Computed values

Within r²SCAN, a Ca–Si defect pair (Ca_Zr–Si_Zr) in monoclinic ZrO₂ (defect charge -2, C1 point symmetry) is found to have a mean distance from Si to 3 O neighbours (for the defect's Si) of 1.649 Å and a net spin moment of 0 μB.